Crystal & Symmetry & Functional & Remark & Net moment [μB per atom] \\
\hline
ClCsSe$_{3}$ & P2 & r²SCAN & - & 0.0 \\
KLiO & P4/nmm & r²SCAN & - & 0.0 \\
HfWC2 & R-3m & r²SCAN & - & 0.0 \\
Co$_{4}$P$_{2}$Ta & P4$_{2}$/mnm & r²SCAN & - & 0.6 \\
KVMoF6 & P4/nmm & r2SCAN+U & - & 0.0 \\
Ge$_{4}$IrNa & I4/mcm & r²SCAN & - & 0.0 \\
O$_{5}$OsP & C2/c & r²SCAN & - & 0.0 \\
FePTa & F-43m & r²SCAN & - & 0.0 \\
La3CoAl & R3 & r²SCAN & - & 0.0 \\
Pd$_{2}$RbTe$_{2}$ & I4/mmm & r2SCAN+rVV10 & - & 0.0 \\
Li2MgTi3O8 & R-3m & r2SCAN+U & - & 0.0 \\
Cr$_{2}$Li$_{8}$O$_{9}$ & P-1 & r²SCAN & the magnetic order is undecided & 0.1 \\
CrMoN2 & P63/mmc & r²SCAN & - & 0.0 \\
BiO$_{2}$Tl & P4mm & rev-vdW-DF2 & - & 0.0 \\
GdRh$_{6}$Sb$_{4}$ & P-6m2 & r²SCAN & - & 0.0 \\
NbNi$_{2}$Rh & Pmmn & r²SCAN & - & 0.0 \\